a-In-Zn-O (cation ratio In:Zn = 2:1), Zn atom (bonded to 4 O; 3.50 Å from the defect) at an O vacancy (charge 0; the missing O was bonded to 3 In; nearest metals In at 1.9 Å, In at 2.0 Å, In at 2.5 Å, Zn at 3.0 Å and Zn at 3.1 Å) by LAK on r2SCAN geometries (remark: such values missed their lab check; a learned potential made the glass) -> ⁶⁷Zn quadrupole coupling constant (C_Q) -16.9 MHz
a-In-Zn-O (cation ratio In:Zn = 1:2), Zn atom (bonded to 5 O; to 4 O without the defect; 2.72 Å from the defect) at interstitial H (charge -1; as a hydroxyl; nearest metals Zn at 2.5 Å, Zn at 2.7 Å, In at 2.8 Å, Zn at 2.8 Å and In at 3.1 Å) by LAK on r2SCAN geometries (remark: such values missed their lab check; a learned potential made the glass; it may ionize in a larger cell; metals trap two of the electrons, and in HSE06 such forms are almost never as stable as charge +1; includes a lasting rearrangement of the glass) -> ⁶⁷Zn quadrupole coupling constant (C_Q) 24.3 MHz
a-Ga-Zn-O (cation ratio Ga:Zn = 1:5), Zn atom (bonded to 4 O; 2.37 Å from the defect) at interstitial H (charge -1; as a hydroxyl; nearest metals Zn at 2.3 Å, Zn at 2.4 Å, Zn at 2.6 Å, Ga at 2.6 Å and Zn at 2.6 Å) by DFT (r2SCAN) (remark: such values missed their lab check; a learned potential made the glass; metals trap two of the electrons, and in HSE06 such forms are almost never as stable as charge +1; includes a lasting rearrangement of the glass) -> ⁶⁷Zn quadrupole coupling constant (C_Q) 16.1 MHz, quadrupolar asymmetry 0.58
a-In-Zn-O (cation ratio In:Zn = 1:1), Zn atom (bonded to 4 O; 3.92 Å from the defect) at interstitial H (charge -1; as a hydroxyl; nearest metals In at 2.5 Å, In at 2.7 Å, In at 2.8 Å, In at 2.8 Å and In at 3.1 Å) by HSE06 on r2SCAN geometries (remark: such values missed their lab check; a learned potential made the glass; it may ionize in a larger cell; metals trap two of the electrons, and in HSE06 such forms are almost never as stable as charge +1) -> ⁶⁷Zn quadrupole coupling constant (C_Q) 11.9 MHz
amorphous In-Ga-Zn oxide (In:Ga:Zn = 5:1:6), Zn atom (bonded to 4 O; to 5 O without the defect; 2.70 Å from the defect) at an O vacancy (charge 0; the missing O was bonded to 1 In and 2 Zn; nearest metals In at 1.3 Å, Zn at 1.7 Å, Zn at 2.7 Å, Zn at 2.8 Å and Zn at 3.2 Å) by HSE06 on r2SCAN geometries (remark: such values missed their lab check; a learned potential made the glass; includes a lasting rearrangement of the glass; the sign means little, as η is near 1) -> ⁶⁷Zn quadrupole coupling constant (C_Q) -22.2 MHz
a-Ga-Zn-O (cation ratio Ga:Zn = 1:1), Zn atom (bonded to 4 O; 3.77 Å from the defect) at an O vacancy (charge +2; the missing O was bonded to 2 Ga and 2 Zn; nearest metals Ga at 1.9 Å, Zn at 2.2 Å, Zn at 2.3 Å, Ga at 3.3 Å and Zn at 3.6 Å) by LAK on r2SCAN geometries (remark: such values missed their lab check; a learned potential made the glass; includes a lasting rearrangement of the glass) -> ⁶⁷Zn quadrupole coupling constant (C_Q) -29.5 MHz
amorphous indium gallium zinc oxide with an atomic ratio of In:Ga:Zn = 3:1:1, Zn atom (bonded to 4 O; to 5 O without the defect; 3.97 Å from the defect) at an O vacancy holding two H (charge +2; as one H on metal and a hydroxyl; the missing O was bonded to 2 In and 1 Ga; nearest metals Ga at 1.7 Å, In at 2.3 Å, In at 2.9 Å, In at 3.3 Å and Zn at 3.4 Å) by HSE06 on r2SCAN geometries (remark: such values missed their lab check; a learned potential made the glass; includes a lasting rearrangement of the glass) -> ⁶⁷Zn quadrupole coupling constant (C_Q) -23.0 MHz
amorphous indium gallium zinc oxide with an atomic ratio of In:Ga:Zn = 1:1:4, Zn atom (bonded to 4 O; 3.16 Å from the defect) at an O vacancy (charge +2; the missing O was bonded to 1 Ga and 2 Zn; nearest metals Zn at 2.1 Å, Zn at 2.3 Å, Ga at 2.9 Å, Zn at 3.1 Å and Zn at 3.2 Å) by DFT (r2SCAN) (remark: such values missed their lab check; a learned potential made the glass; the sign means little, as η is near 1) -> ⁶⁷Zn quadrupole coupling constant (C_Q) 14.1 MHz, quadrupolar asymmetry 0.95
amorphous In-Ga-Zn oxide (In:Ga:Zn = 5:1:3), Zn atom (bonded to 4 O; 3.90 Å from the defect) at an O vacancy with one H 3.0 Å away (charge -1; as H on metal; the missing O was bonded to 1 Ga and 2 Zn; the metals nearest to the vacant site are Ga at 1.6 Å, Zn at 1.7 Å, Zn at 2.0 Å, Zn at 3.0 Å and Zn at 3.2 Å) by DFT (r2SCAN) (remark: such values missed their lab check; a learned potential made the glass; it may ionize in a larger cell; metals trap two of the electrons, and in HSE06 such forms are almost never as stable as charge +1) -> ⁶⁷Zn quadrupole coupling constant (C_Q) 22.7 MHz, quadrupolar asymmetry 0.64
a-In-Zn-O (cation ratio In:Zn = 1:3), Zn atom (bonded to 4 O and 1 H; to 4 O without the defect; 1.81 Å from the defect) at an O vacancy holding two H (charge 0; as two H on metals; the missing O was bonded to 1 In and 3 Zn; nearest metals In at 2.0 Å, Zn at 2.1 Å, Zn at 2.1 Å, Zn at 2.3 Å and In at 3.3 Å) by LAK on r2SCAN geometries (remark: such values missed their lab check; a learned potential made the glass) -> ⁶⁷Zn quadrupole coupling constant (C_Q) 31.1 MHz
amorphous phase of InGaZnO4 (3 K/ps quench), Zn atom (bonded to 4 O; 3.35 Å from the defect) at an O vacancy holding one H (charge -1; as H on metal; the missing O was bonded to 1 In, 1 Ga and 2 Zn; nearest metals Zn at 1.3 Å, Ga at 1.9 Å, Zn at 1.9 Å, In at 2.6 Å and Ga at 3.2 Å) by LAK on r2SCAN geometries (remark: such values missed their lab check; a learned potential made the glass; it may ionize in a larger cell; metals trap two of the electrons, and in HSE06 such forms are almost never as stable as charge +1) -> ⁶⁷Zn quadrupole coupling constant (C_Q) 25.8 MHz
a-In-Zn-O (cation ratio In:Zn = 5:1), Zn atom (bonded to 5 O at 1.98 to 2.36 Å), sample 6, generated by quenching, no defect introduced by LAK on r2SCAN geometries (remark: such values missed their lab check; a learned potential made the glass) -> ⁶⁷Zn quadrupole coupling constant (C_Q) -25.0 MHz